First-principles data

At the SevenNet-0+D3(BJ) (machine-learned potential) level, Zn5S4Se [Imm2] shows a K_0 of 74 GPa.